Computed values

Pd8CuAuIn6 (I4/mmm) by OFR2 → mean density of states in a window of roughly ±0.4 eV centred on E$_{F}$ 0.353 states/eV per atom